Simulation summary

Compound; Symmetry; Functional; Remark; Formation energy from the elements [eV/atom]; expt.
rock-salt InSe; Fm-3m, #225; PBE; doubtful: it includes the strain energy of another functional's geometry; -0.4; InSe (rhombohedral, R3m): formation enthalpy -118 kJ/mol (298 K)
Sr2N; R-3m, #166; rSCAN; doubtful: it includes the strain energy of another functional's geometry; -0.7; -
Fe2Pt3PdNi2; Pmm2; r2SCAN; doubtful: it includes the strain energy of another functional's geometry; -0.2; -
CuZnO2; P4mm; r2SCAN; doubtful: it includes the strain energy of another functional's geometry; -0.9; -
In2B3N4P; Imm2, #44; PBEsol; -; -0.1; -
SnGeN2; R-3m; revPBE+D3(BJ); doubtful: it includes the strain energy of another functional's geometry; 0.4; -
InSb; -; SCAN; doubtful: it includes the strain energy of another functional's geometry; -0.2; formation enthalpy -30.5 kJ/mol (zincblende, 300 K)
In3GaN4; P3m1, #156; PET-MAD-S 1.6 (machine-learned potential); -; -0.2; -
Pt6Si2Ge; P-6, #174; vdW-DF-cx; doubtful: it includes the strain energy of another functional's geometry; -0.5; -
LaPtAl3; I4mm; PBE; -; -0.9; -
InGaS2; P-6m2, #187; LDA; doubtful: it includes the strain energy of another functional's geometry; -0.6; -
Cu2BiBr; P-6m2, #187; LDA; -; 0.0; -